With r²SCAN, we obtain for Pd8AgAu2 (C2/m) a heat of formation of -0.04 eV per atom.
Calculations on Rb2AgBiCl6 (Fm-3m, no. 225) with optB86b-vdW yield a heat of formation of -1.48 eV per atom.